Task: estimate the r²SCAN result for the gallium orthotantalate (001) surface [Pbcn].
Answer: IP 8.06 eV

Task: estimate the r²SCAN+rVV10 result for the CaMgCl4 (001) surface [I41/a].
Answer: IP 8.12 eV

Task: estimate the r²SCAN result for the bismuth scandium oxide (0001) surface [R-3].
Answer: IP 4.79 eV

Q: What does r²SCAN+rVV10 give for the Sr3Cl2F4 (001) surface [I4/mmm]?
A: The IP is 8.08 eV.